formula	symmetry	case	method	remark	result
amorphous InGaZnO4 of low density (4.75 g/cm³)	-	metal with a share of the trapped electrons at interstitial H (charge -1; with two electrons trapped on metals)	HSE06 ΔSCF on r²SCAN geometries	not checked against measurements; a learned potential made the glass; without the cell's charged background, about 0.2 eV higher per unit of positive charge; some sites may ionize in a larger cell; most sites include a lasting rearrangement of the glass; most sites are probably less stable than at charge +1	core-level Ga 2p binding-energy shift (relative to its element's mean in the defect-free film, mean over 5 sites where that is Ga) -0.82 eV; core-level Ga 2p binding-energy shift (relative to its element's mean in the defect-free film, lowest of 5 sites where that is Ga) -1.18 eV; core-level Ga 2p binding-energy shift (relative to its element's mean in the defect-free film, highest of 5 sites where that is Ga) -0.59 eV
amorphous Ga-Zn mixed oxide with a molar Ga-to-Zn ratio of 5:1	-	Ga atom (with a share of the trapped electrons; neighbours O at 1.83, 1.88 and 1.98 Å; nearest metal Ga at 2.44 Å; 1.7 Å from the defect) at an O vacancy holding one H (charge -1; as H on metal; the missing O was bonded to 3 Ga; nearest metals Ga at 1.5 Å, Ga at 1.7 Å, Ga at 1.9 Å, Ga at 3.3 Å and Ga at 3.5 Å)	LAK ΔSCF on r²SCAN geometries	not checked against measurements; a learned potential made the glass; metals trap two of the electrons, and in HSE06 such forms are almost never as stable as charge +1; without the cell's charged background, about 0.2 eV higher per unit of positive charge	core-level Ga 2p binding-energy shift (relative to its element's mean in the defect-free film) -0.57 eV
beta-Ga₂O₃	C2/m	oxygen divacancy, charge +2, on the O site with 3 Ga at 1.84 to 1.94 Å, atom: Ga with 2 O at 1.86 Å and 1 Ga at 2.50 Å, 1.4 Å from the defect	HSE06 ΔSCF on r²SCAN geometries	such values missed their lab check, which had only other elements	core-level Ga 2p binding-energy shift (relative to the same site in the perfect crystal) 1.03 eV; core-level Ga 2p binding-energy shift (relative to the mean over Ga's sites in the perfect crystal) 1.07 eV
a-InGaZnO (In:Ga:Zn = 1:3:2)	-	Ga atom (neighbours O at 1.86, 1.87, 1.92 and 1.96 Å; nearest metal Ga at 2.87 Å; 2.26 Å from the defect) at an O vacancy (charge +2; the missing O was bonded to 1 In and 2 Ga; nearest metals Ga at 2.3 Å, In at 2.3 Å, Ga at 2.8 Å, Ga at 3.2 Å and Ga at 3.2 Å)	r²SCAN ΔSCF	not checked against measurements; a learned potential made the glass; without the cell's charged background, about 0.2 eV higher per unit of positive charge	core-level Ga 2p binding-energy shift (relative to its element's mean in the defect-free film) 0.84 eV